At the DFT-HSE06 level, a neutral As vacancy (VAs) (site 3 of 3) in As$_5$PY$_6$ (No. 12) (36-atom simulation cell, with respect to the elemental phases) (remark: doubtful: it includes the strain energy of another functional's geometry) shows an energy of formation of 3.5 eV.

According to SevenNet-0 (machine-learned potential), a neutral Al vacancy (VAl) in Zr$_4$AlGe$_7$ (zirconium aluminum germanide) (No. 5) (48-atom simulation cell, with respect to the elemental phases) has an energy of formation of 0.9 eV.

At the DFT-PBEsol level, a neutral S-on-Pb antisite (site 1 of 2) in PbSnSSe (Cm) (36-atom cell, from the pure elements) shows an energy of formation of 2.1 eV.

At the DFT-HSE06 level, a neutral P vacancy (VP) in BiPSc$_2$ (No. 166) (28-atom simulation cell, with respect to the elemental phases) (remark: doubtful: it includes the strain energy of another functional's geometry) shows an energy of formation of 4.1 eV.